First-principles data

## Si2N2O (Cmc21), F on O's site next to a vacancy of N, in its lowest form at each charge
HSE06 results
remark: not checked against measurements
relaxation volume of the defect with charge -2, electron chemical potential at the VBM: 0.1 Å³
relaxation volume for q = -2, E$_{F}$ at the CBM: -18.5 Å³
formation energy shift per percent of tensile biaxial (001) strain, q = -2, at E$_{F}$ = E$_{V}$: -120 meV/%
first derivative of the defect formation energy with respect to tensile strain, [100] uniaxial stress, q = -2, Fermi level pinned at the top of the valence band: -36 meV/%

## A-La$_{2}$O$_{3}$, pair made of a La vacancy defect and an interstitial H atom (Vac$_\text{La}$–H$_\text{i}$), global-minimum configuration found for each charge state
r2SCAN results
remark: not checked against measurements
relaxation volume of the defect with charge -2, electron chemical potential at the VBM: 5.1 Å³
relaxation volume for q = -2, E$_{F}$ at the CBM: 4.5 Å³
formation energy shift per percent of tensile biaxial (001) strain, q = -2, at E$_{F}$ = E$_{V}$: -110 meV/%
dE_f/dε for uniaxial stress ∥ [100] (ε > 0 in tension, q = -2, E$_{F}$ = E$_{VBM}$, min. over orientations): -26 meV/%
formation energy change per unit tensile strain under [100] uniaxial stress, highest value over orientations, q = -2, E$_{F}$ at the valence band maximum: -11 meV/%

## Si, pair made of N at a substitutional site and an interstitial C atom (N$_\text{Si}$–C$_\text{i}$), global-minimum configuration found for each charge state
DD-r²SCAN results
relaxation volume in charge state 0: -20.2 Å³
lower bound over defect orientations of the formation energy change per unit tensile biaxial strain in the (001) plane, defect charge 0: 64 meV/%
max. slope of formation energy vs. (001) biaxial tensile strain across orientational variants of the defect, charge 0: 344 meV/%
dE_f/dε for uniaxial stress ∥ [110] (ε > 0 in tension, q = 0, min. over orientations): 14 meV/%
strain derivative of the defect formation energy for uniaxial stress along [110] (tensile strain positive), charge state 0, maximum over defect orientations: 225 meV/%

## β-Ga2O3 (C2/m), Mo on Ga's site, in its lowest form at each charge
DD-r²SCAN results
remark: not checked against measurements
relaxation volume of the defect with charge +1, electron chemical potential at the VBM: 5.0 Å³
relaxation volume for q = +1, E$_{F}$ at the CBM: 12.2 Å³

## wurtzite BeO (P63mc), interstitial H, in its lowest form at each charge
r2SCAN results
remark: not checked against measurements
relaxation volume of the defect with charge -1, electron chemical potential at the VBM: 6.7 Å³
relaxation volume for q = -1, E$_{F}$ at the CBM: -1.3 Å³
formation energy shift per percent of tensile biaxial (001) strain, q = -1, at E$_{F}$ = E$_{V}$: -170 meV/%
first derivative of the defect formation energy with respect to tensile strain, [100] uniaxial stress, q = -1, Fermi level pinned at the top of the valence band: -64 meV/%

## c-In$_{2}$O$_{3}$, interstitial Cu atom (Cu$_\text{i}$), lowest-energy structure on the migration pathway
r2SCAN results
remark: not checked against measurements
relaxation volume of the defect with charge +1, electron chemical potential at the VBM: 11.7 Å³
relaxation volume for q = +1, E$_{F}$ at the CBM: 17.1 Å³

## Ru (P6$_{3}$/mmc), Cd at a substitutional site (CdRu)
r2SCAN results
relaxation volume V$_{rel}$ calculated with a supercell of 216 lattice sites: 5.2 Å³
separation between the defect atom and its nearest Ru neighbour: 2.72 angstrom
QTAIM charge of the Cd defect atom: 0.26 e

## cubic BAs (F$\bar{4}$3m), Si on the As site (SiAs), global-minimum configuration found for each charge state
HSE06 results
remark: not checked against measurements
relaxation volume of the defect with charge -1, electron chemical potential at the VBM: -2.0 Å³
relaxation volume for q = -1, E$_{F}$ at the CBM: -1.0 Å³
formation energy shift per percent of tensile biaxial (001) strain, q = -1, at E$_{F}$ = E$_{V}$: 28 meV/%
first derivative of the defect formation energy with respect to tensile strain, [110] uniaxial stress, q = -1, Fermi level pinned at the top of the valence band: 14 meV/%